Task: estimate the PET-OMat-S (machine-learned potential) result for Ta2V3CN4 (Amm2) (remark: without LO-TO splitting).
Answer: highest Γ-point phonon frequency 669 cm^-1

Q: What does r²SCAN give for TaNb<sub>4</sub>CN<sub>4</sub> (No. 187)?
A: The electronic density of states near the Fermi level (within about 0.2 eV) is 0.282 states/eV per atom.

Measurements on CeS (Fm-3m) find a bulk modulus of 82 GPa (static compression).
Q: What does MACE-MPA-0 (machine-learned potential) give for the cerium sulfide CeS (No. 225)?
A: The bulk modulus B<sub>0</sub> is 72 GPa.

Task: estimate the HSEsol result for a freestanding sheet of Al<sub>2</sub>SeS.
Answer: calculated energy band gap 2.76 eV

Q: What does GGA-PBEsol give for SnHfSi<sub>2</sub>O<sub>8</sub> (No. 47)?
A: The average electron effective mass is 0.45 mₑ.

Task: estimate the PET-OMat-S (machine-learned potential) result for In<sub>2</sub>Al<sub>2</sub>AsSb<sub>3</sub> (No. 44) (1 GPa).
Answer: volume per atom 25.5 Å³ per atom

Task: estimate the GGA-PBEsol result for the iron hafnium niobium oxide FeHf<sub>2</sub>NbO<sub>8</sub> (No. 35) (remark: doubtful).
Answer: average electron effective mass 1.82 mₑ

Task: estimate the PET-OMat-S (machine-learned potential) result for the lithium scandium sulfide LiScS<sub>2</sub> (No. 160).
Answer: E<sub>form</sub> -1.53 eV atom⁻¹

Q: What does GGA-PBEsol give for HfMoO5 (Pmn21)?
A: The average electron effective mass is 1.02 mₑ.

Task: estimate the SevenNet-0 (machine-learned potential) result for Fe<sub>4</sub>AsP (No. 99) (biaxially strained by -2.4% in the (001) plane).
Answer: strain energy per atom 7.765 meV atom⁻¹ and mean biaxial stress (tension positive) -4.458 GPa

Q: What does GGA-PBEsol give for HfTaNbN3 (P21/m)?
A: The shortest bond length from Ta to its first coordination sphere is 2.134 Å and the largest Ta–ligand distance in the first coordination shell is 2.257 Å.

Task: estimate the r²SCAN result for Sc3GaN4 (Fmmm).
Answer: E<sub>form</sub> -1.64 eV atom⁻¹

Task: estimate the PBE+D3(BJ) result for In4TeSeS2 (R3m) (+2.25% shear strain between [1-100] and [0001]) (remark: doubtful: the gap is so narrow that the bands may be inverted).
Answer: average electron effective mass 0.09 mₑ

Task: estimate the MACE-MPA-0 (machine-learned potential) result for Sn<sub>3</sub>SiO<sub>8</sub> (No. 148).
Answer: lowest zone-centre optic mode frequency (negative when imaginary) 88.56 cm^-1

Q: What does MACE-MPA-0 (machine-learned potential) give for Ge<sub>2</sub>ZrTiO<sub>6</sub> (No. 107) (remark: without LO-TO splitting)?
A: The highest Γ-point phonon frequency is 845 cm^-1.

Task: estimate the GGA-PBEsol result for Zn<sub>2</sub>SnSiO<sub>6</sub> (No. 146) (biaxially strained by +1% in the (11-20) plane).
Answer: strain energy per atom 1.973 meV atom⁻¹ and mean biaxial stress (tension positive) 3.450 GPa

Task: estimate the GGA-PBEsol result for the sodium lithium sulfide Na<sub>2</sub>LiS<sub>3</sub> (No. 38) (biaxially strained by -1% in the (001) plane).
Answer: average electron effective mass 0.32 mₑ

Task: estimate the GGA-PBE result for CdZnSSe (No. 156).
Answer: average electron effective mass 0.10 mₑ

Task: estimate the Stillinger-Weber (force field) result for Cd<sub>2</sub>HgS<sub>2</sub>Se (No. 44).
Answer: bulk modulus B<sub>0</sub> 59 GPa

In experiments on BP (zinc blende, F-43m), the band gap is 2.0 eV.
Task: estimate the HSE result for wurtzite BP.
Answer: calculated energy band gap 1.75 eV

Task: estimate the PET-OMAD-S+D3(BJ) (machine-learned potential) result for the yttrium scandium nitride YSc<sub>2</sub>N<sub>3</sub> (No. 164).
Answer: volume per atom 11.9 Å³ per atom

Task: estimate the GGA-PBEsol result for ZnCu<sub>2</sub> intermetallic (No. 139).
Answer: electronic density of states near the Fermi level (within about 0.2 eV) 0.293 states/eV per atom and average Fermi velocity 10.92 10⁵ m/s

Q: What does HSE06@PBE give for the cesium tin iodide Cs<sub>2</sub>SnI<sub>6</sub> (No. 225)?
A: The calculated energy band gap is 0.96 eV.

Q: What does GW (G₀W₀@PBE) give for Ga2AlPAs2 (P3m1) (+0.75% biaxial strain in the (11-20) plane)?
A: The calculated energy band gap is 1.45 eV.

Q: What does PET-OMat-S+D3(BJ) (machine-learned potential) give for Sb<sub>4</sub>S<sub>3</sub>Te<sub>3</sub> (No. 12)?
A: The bulk modulus B<sub>0</sub> is 32 GPa.

Q: What does SCAN give for ZnCo2Ge (Fm-3m) (on the lattice of FeCo2Ge) (remark: doubtful)?
A: The spin polarization near the Fermi level is 20.69 %.

Q: What does GFN1-xTB (tight binding) give for Al<sub>4</sub>P<sub>3</sub>Sb (No. 160) (under uniaxial strain of +2% in the [0001] direction, other dimensions fixed)?
A: The strain energy per atom is 3.663 meV atom⁻¹ and the σ<sub>uniaxial</sub> (tensile > 0) is 2.596 GPa.

As measured, CuInTe2 (I-42d) has a band gap of 0.96 eV (chalcopyrite, 300 K).
Q: What does TASK give for CuInTe2 (I-42d)?
A: The calculated direct gap E<sub>g</sub>,dir is 0.830 eV.

Q: What does MACE-MPA-0 (machine-learned potential) give for the lead tin niobium oxide Pb<sub>2</sub>SnNb<sub>3</sub>O<sub>9</sub> (No. 123)?
A: The volume per atom is 13.9 Å³ per atom.

Task: estimate the rev-vdW-DF2 result for Mn<sub>2</sub>PCl (No. 99).
Answer: largest local magnetic moment (spin contribution) 3.338 Bohr magnetons

Task: estimate the GGA-PBEsol result for the zirconium titanium niobium nitride ZrTi<sub>3</sub>Nb<sub>2</sub>N<sub>6</sub> (No. 123) (under uniaxial strain of +3% in the [100] direction).
Answer: electronic density of states near the Fermi level (within about 0.4 eV) 0.443 states/eV per atom, strain energy per atom 10.82 meV atom⁻¹ and σ<sub>uniaxial</sub> (tensile > 0) 11.43 GPa

Q: What does r²SCAN give for AgAl (Cmmm) (at 10 GPa)?
A: The electronic density of states near the Fermi level (within about 0.2 eV) is 0.232 states/eV per atom and the average Fermi velocity is 10.44 10⁵ m/s.